Q: What does PET-OMAD-S (machine-learned potential) give for In6P2As3Sb (P3m1)?
A: The energy of formation is -0.04 eV per atom.